{"compound": "LaLuTaNbO8", "space_group": "P2", "method": "HSE06 hybrid DFT", "remark": "doubtful: it includes the strain energy of another functional's geometry", "mixing enthalpy with respect to P2 Lu2TaNbO8 and P2 La2TaNbO8 [meV atom⁻¹]": 17.56}